bare W(110) versus amorphous SiO2 with 4.1 OH per nm², initial uptake of bis(cyclopentadienyl)dimethylhafnium after the inhibitor acetylacetone (enol) (100 Pa; a full layer wherever it stays), precursor at 10 Pa
functional: transition-state theory on optB88-vdW//r2SCAN+rVV10 (no better than guessing on published processes)
remark: r2SCAN+rVV10 missed its lab check on sticking probabilities; first steps on ideal surfaces, not a film's selectivity; one patch of a glass that a learned potential made; the slab has a lower form; this approach missed its lab check on selectivity; uptake on W(110) is rough
lg of the substrate-to-substrate uptake rate ratio, W(110) divided by SiO₂, T = 150 °C: -24.8
lg of the substrate-to-substrate uptake rate ratio, W(110) divided by SiO₂, T = 250 °C: -21.6
lg of the substrate-to-substrate uptake rate ratio, W(110) divided by SiO₂, T = 350 °C: -19.6